DFT results

Formula, System, Functional, Shortest adsorbate-to-substrate I–Ru bond distance [Å]
"adsorbed I atom on PF₃-precovered Ru(0001), PF₃ precoverage 2.9 × 10¹⁴ cm⁻²", 1.02 nm² of surface per periodic cell, rev-vdW-DF2, 2.71